BKS (force field) gives SiO2 (I4_1/amd, no. 141) (at a pressure of 4 GPa) a relative enthalpy ΔH vs. the P41212 polymorph of -252.4 meV per atom.
MACE-MPA-0 (machine-learned potential) gives α-quartz-type CO2 (at a pressure of 4 GPa) a relative enthalpy ΔH vs. the P41212 polymorph of 84.57 meV per atom.